DFT results

Task: estimate the PBEsol result for tetragonal WTa4(100) [I4/m] (10.9 Å thick layer).
Answer: surface energy σ 3.2 J/m^2

Q: What does r2SCAN give for a vanadium-on-zinc substitution in monoclinic Zn2Hg3Te5 [Cm] (site fraction 1/6) (remark: doubtful: the moment doesn't fit the electron count, so bands are partly filled on this k-mesh)?
A: The net μ_spin per cell is 2.889 μ_B and the largest atomic spin magnetic moment is 2.582 μ_B.

Q: What does HSE06 give for trigonal Ni3PdPt2(11-20) [P3m1] (5.3 Å thick layer)?
A: The net spin moment is 0.7 μB/atom.

Q: What does r2SCAN give for cubic BiAu(110) [Fm-3m] (6.2 Å thick layer)?
A: The surface energy σ is 0.5 J/m^2.

Q: What does HSE06 give for the (10-10) surface of MgRh3In2 [P-3m1] (3.9 Å film) (remark: doubtful: it includes the strain energy of another functional's geometry)?
A: The surface energy σ is 1.9 J/m^2.

Q: What does r2SCAN give for orthorhombic Ni3Cs2Te4(110) [Fmmm] (11.4 Å thick layer)?
A: The work function is 3.1 eV.

Task: estimate the BLYP result for orthorhombic AlLa3Mg(001) [Cmcm] (10.9 Å thick layer) (remark: doubtful: it includes the strain energy of another functional's geometry).
Answer: surface energy σ 0.6 J/m^2

Q: What does HSE06 give for monoclinic Ba2As3P3 [Cm]?
A: The average volume per atom is 26 A^3/atom.

Q: What does MS-PBEl give for tetragonal Sn2Ta [I4/mcm]?
A: The average DOS within approximately ±0.2 eV of the Fermi level is 0.571 states/eV per atom.

Task: estimate the PBEsol+D3(BJ) result for trigonal Zn4SSe3(11-20) [P3m1] (5.9 Å thick layer).
Answer: VBM depth below vacuum 6.1 eV

Q: What does HSE06 give for a sheet of InGeS3?
A: The conduction band minimum below the vacuum level is 4.5 eV.

Q: What does PBEsol give for orthorhombic AuAgCs2Br3Cl3 [Fmm2]?
A: The m_e* is 0.23 m₀.